r²SCAN gives Fe2B2O5 (P-1) a rigidity modulus of 37 GPa and an elastic modulus of 101 GPa.